Calculated properties

Au-Cu compound Au$_{4}$Cu$_{3}$ in I4/mmm, #139 | EAM (force field) (remark: doubtful: it relaxed to a cell whose proportions differ from the given one's by over 8%) | softest optical mode frequency at q = 0 (negative if unstable): 45.87 1/cm
K$_{2}$TlAsI$_{6}$ in R3, #146 | DFT (r2SCAN) | softest optical mode frequency at q = 0 (negative if unstable): 27.40 1/cm | average ε$_{∞}$: 5.375 | static refractive index n(0) averaged over directions: 2.318
In$_{2}$AlGaAs$_{2}$Sb$_{2}$ in Pm, #6, -1.5% biaxial strain in the (001) plane | PET-OMAD-S (machine-learned potential) | softest optical mode frequency at q = 0 (negative if unstable): 38.58 1/cm
Li$_{3}$Cl$_{2}$At in Imm2, #44 | DFT (r2SCAN) | softest optical mode frequency at q = 0 (negative if unstable): 60.25 1/cm | average ε$_{∞}$: 2.904 | static refractive index n(0) averaged over directions: 1.704
Na$_{4}$H$_{2}$O$_{2}$BrCl in Pm, #6, -3% uniaxial strain along [010], other dimensions held | DFT (r2SCAN) | softest optical mode frequency at q = 0 (negative if unstable): 66.59 1/cm
TaTiCN in Pmn2$_{1}$, #31 | DFT (PBEsol) | softest optical mode frequency at q = 0 (negative if unstable): 138.6 1/cm | total EPC strength λ: 0.355 | electron MFP at 300 K: 7.286 nm
Mg3VO4 in P2/c, -1.2% biaxial strain in the (100) plane | DFT (r2SCAN) | softest optical mode frequency at q = 0 (negative if unstable): 206.3 1/cm
InGa$_{2}$N$_{2}$As in P3m1, #156, at 5 GPa | DFT (PBEsol) | softest optical mode frequency at q = 0 (negative if unstable): 52.17 1/cm
D03 triiron aluminide, +2% biaxial strain in the (001) plane, other dimensions held | SevenNet-0 (machine-learned potential) | softest optical mode frequency at q = 0 (negative if unstable): 149.8 1/cm
Ti-Pt-Al compound TiPt$_{2}$Al in Fm-3m, #225, on the lattice of TiCu2Al | DFT (PBEsol) | softest optical mode frequency at q = 0 (negative if unstable): 49.69 1/cm
K$_{2}$SnWO$_{6}$ (potassium tin tungsten oxide) in Fm-3m, #225 | DFT (r2SCAN) | softest optical mode frequency at q = 0 (negative if unstable): 143.7 1/cm | average κ$_{L}$ at 300 K: 14.69 W/(m K) | mean κ$_{lat}$ of the monoisotopic crystal at T = 300 K: 14.95 W/(m K)
Pd4InGaAl4 in C2/m, -2% uniaxial strain along [001] | DFT (r2SCAN) | softest optical mode frequency at q = 0 (negative if unstable): 60.78 1/cm
Ba$_{2}$RuBO$_{6}$ in Fm-3m, #225 | DFT (PBEsol) (remark: not the ground state; doubtful) | softest optical mode frequency at q = 0 (negative if unstable): -644.8 1/cm
WZ indium phosphide, -0.8% uniaxial strain along [11-20] | MACE-MPA-0 (machine-learned potential) | softest optical mode frequency at q = 0 (negative if unstable): 59.11 1/cm
MgAlGaSnAs4 in I-4 | DFT (PBEsol) | softest optical mode frequency at q = 0 (negative if unstable): 65.99 1/cm
SrCaGe (strontium calcium germanide) in F-43m, #216 | hybrid DFT (HSE06) | softest optical mode frequency at q = 0 (negative if unstable): 135.7 1/cm
Ba-Mg-In compound Ba$_{4}$MgIn in P4/mmm, #123 | DFT (PBEsol) | softest optical mode frequency at q = 0 (negative if unstable): 27.34 1/cm
Sr2Zn2In2GaPb3 in C2 | DFT (PBEsol) | softest optical mode frequency at q = 0 (negative if unstable): 19.80 1/cm
CdHg2Zn2S5 in Imm2 | PET-OMAD-S (machine-learned potential) | softest optical mode frequency at q = 0 (negative if unstable): 18.13 1/cm | average κ$_{L}$ at 300 K: 1.628 W/(m K) | mean κ$_{lat}$ of the monoisotopic crystal at T = 300 K: 1.661 W/(m K)
Ga2Al2Te3Se3 in Cm | r2SCAN+rVV10 | softest optical mode frequency at q = 0 (negative if unstable): 38.82 1/cm
Bi2Sb2SSeTe4 in Cm, +1% uniaxial strain along [001] | rVV10 | softest optical mode frequency at q = 0 (negative if unstable): 33.83 1/cm
Nb3MoCN2 in #71 | DFT (PBEsol) | softest optical mode frequency at q = 0 (negative if unstable): 131.7 1/cm | total EPC strength λ: 0.780 | electron MFP at 300 K: 3.959 nm
InTe in R3m, -4.5% biaxial strain in the (0001) plane | r2SCAN+D3(BJ) | softest optical mode frequency at q = 0 (negative if unstable): 34.15 1/cm
Sb$_{2}$S$_{2}$Se in R-3m, #166, at 3 GPa | r2SCAN+D3(BJ) | softest optical mode frequency at q = 0 (negative if unstable): 61.48 1/cm
Ca$_{5}$MgS$_{6}$ (calcium magnesium sulfide) in C2/m, #12 | r2SCAN+D3(BJ)-ATM | softest optical mode frequency at q = 0 (negative if unstable): 151.4 1/cm | average ε$_{∞}$: 4.691 | static refractive index n(0) averaged over directions: 2.166
In$_{5}$Ga$_{2}$P$_{5}$As$_{2}$ in R3m, #160 | DFT (r2SCAN) | softest optical mode frequency at q = 0 (negative if unstable): 31.02 1/cm
Mg3SiO in Pm-3m | vdW-DF2 | softest optical mode frequency at q = 0 (negative if unstable): 131.8 1/cm
potassium chloride (KCl) in P6$_{3}$/mmc, #194 | hybrid DFT (HSE06) | softest optical mode frequency at q = 0 (negative if unstable): 61.45 1/cm
Au$_{3}$VTe$_{4}$ (gold vanadium telluride) in P-43m, #215 | DFT (r2SCAN) | softest optical mode frequency at q = 0 (negative if unstable): 33.31 1/cm | average κ$_{L}$ at 300 K: 2.044 W/(m K) | mean κ$_{lat}$ of the monoisotopic crystal at T = 300 K: 2.051 W/(m K)
Ba2CrTaSO5 in I4mm | DFT (r2SCAN) (remark: not the ground state) | softest optical mode frequency at q = 0 (negative if unstable): 44.16 1/cm
Ca$_{3}$Li$_{2}$Zn$_{2}$P$_{4}$ (calcium lithium zinc phosphide) in P-3m1, #164 | PET-OMat-S (machine-learned potential) | softest optical mode frequency at q = 0 (negative if unstable): 65.97 1/cm
ScCuSi (scandium copper silicide) in P6$_{3}$/mmc, #194, +1.6% biaxial strain in the (0001) plane | DFT (r2SCAN) | softest optical mode frequency at q = 0 (negative if unstable): -165.0 1/cm